Computed values

- Cd2SeS (P-4m2): Stillinger-Weber (force field) energy of mixing ΔE_mix (reference states: CdS and CdSe, both in space group F-43m) 5.056 meV atom⁻¹
- Cd4Se3S (P-43m): WC (remark: doubtful: it includes the strain energy of another functional's geometry) energy of mixing ΔE_mix (reference states: CdS and CdSe, both in space group F-43m) 4.063 meV atom⁻¹
- Cd4SeS3 (P-43m): LDA energy of mixing ΔE_mix (reference states: CdS and CdSe, both in space group F-43m) 3.886 meV atom⁻¹